In8Te2Se3S3 (Cm) by rVV10 -> bulk modulus K 27 GPa
La3Ba (P4/mmm, #123) by PBEsol -> bulk modulus K 20 GPa
W2Ta5CN6 (P3m1, #156) by MACE-MPA-0 (machine-learned potential) -> bulk modulus K 353 GPa
AlTi8 (I4/mmm, #139) by PBEsol -> bulk modulus K 117 GPa
GaZn2Sc (P4/mmm, #123) by PBEsol -> bulk modulus K 89 GPa
SnInMg2Sr (I4mm, #107) by PET-MAD-S 1.6 (machine-learned potential) -> bulk modulus K 38 GPa
Pb6YSr (Fm-3m, #225) by PBEsol -> bulk modulus K 49 GPa
AuPd4 (Immm, #71) by EAM (force field) -> bulk modulus K 184 GPa